According to r2SCAN, the Σ5 (001) twist grain boundary in rock-salt HfN (remark: not checked against measurements) has a work of separation W_sep to relaxed, clean crystal surfaces of 1.29 J/m² and a work of separation of the perfect crystal along the grain boundary planes of 3.34 J/m². According to r2SCAN, the Σ13 (31-40) twin boundary in WC-type MoP (remark: not checked against measurements) has a work of separation W_sep to relaxed, clean crystal surfaces of 3.69 J/m² and a work of separation of the perfect crystal along the grain boundary planes of 4.93 J/m². According to r2SCAN, the Σ49 (9-14)[11-2] symmetric tilt grain boundary in bcc W (remark: not checked against measurements) has a work of separation W_sep to relaxed, clean crystal surfaces of 5.03 J/m² and a work of separation of the perfect crystal along the grain boundary planes of 8.05 J/m². At the r2SCAN level, the Σ3 [1-10] asymmetric tilt grain boundary joining the (11-1) and (-1-15) planes in rocksalt TiN (remark: not checked against measurements; a lower structure may exist) shows a work of separation W_sep to relaxed, clean crystal surfaces of 3.31 J/m². At the r2SCAN level, the Σ = 3 asymmetrical [1-10] tilt boundary (552)/(112) in b.c.c. tantalum (remark: not checked against measurements; may depend on the cell's size) shows a work of separation W_sep to relaxed, clean crystal surfaces of 4.53 J/m². According to r2SCAN, the Σ3 [1-10] asymmetric tilt grain boundary joining the (110) and (114) planes in rocksalt MgO (remark: not checked against measurements) has a work of separation W_sep to relaxed, clean crystal surfaces of 3.08 J/m² and a work of separation of the perfect crystal along the grain boundary planes of 5.16 J/m². According to r2SCAN, the Σ3 (110) twist grain boundary in diamond-cubic C (remark: not checked against measurements) has a work of separation W_sep to relaxed, clean crystal surfaces of 6.30 J/m² and a work of separation of the perfect crystal along the grain boundary planes of 10.63 J/m². At the r2SCAN level, asymmetric Σ3 (7 7 -11)/(-5 -5 13) tilt boundary about [1-10] in face-centred cubic aluminum (remark: not checked against measurements) shows a work of separation W_sep to relaxed, clean crystal surfaces of 1.60 J/m² and a work of separation of the perfect crystal along the grain boundary planes of 2.11 J/m². According to r2SCAN, the Σ43 (335)[1-10] symmetric tilt grain boundary in fcc Au (remark: not checked against measurements; a lower structure may exist) has a work of separation W_sep to relaxed, clean crystal surfaces of 1.64 J/m². According to r2SCAN, the symmetric Σ13 (320) [001] tilt boundary in BCC niobium (remark: not checked against measurements) has a work of separation W_sep to relaxed, clean crystal surfaces of 3.76 J/m² and a work of separation of the perfect crystal along the grain boundary planes of 4.68 J/m². At the r2SCAN level, the Σ99 (771)[1-10] symmetric tilt grain boundary in diamond-cubic Ge (remark: not checked against measurements; a lower structure may exist; may depend on the cell's size) shows a work of separation W_sep to relaxed, clean crystal surfaces of 2.04 J/m². At the r2SCAN level, the Σ5 (001) twist grain boundary in bcc Fe (remark: not checked against measurements; r2SCAN probably overstates its magnetism) shows a work of separation W_sep to relaxed, clean crystal surfaces of 3.46 J/m². According to r2SCAN, the (11-21) twin grain boundary in WC-structured WC (remark: not checked against measurements) has a work of separation W_sep to relaxed, clean crystal surfaces of 6.26 J/m² and a work of separation of the perfect crystal along the grain boundary planes of 9.06 J/m². At the r2SCAN level, the (32-52)-twin boundary in A3-structured Hf (remark: not checked against measurements; a lower structure may exist; may depend on the cell's size; the boundary is a wide layer) shows a work of separation W_sep to relaxed, clean crystal surfaces of 3.23 J/m². At the r2SCAN level, the Σ25 (710)[001] symmetric tilt grain boundary in diamond-cubic Si (remark: not checked against measurements) shows a work of separation W_sep to relaxed, clean crystal surfaces of 2.36 J/m² and a work of separation of the perfect crystal along the grain boundary planes of 3.11 J/m².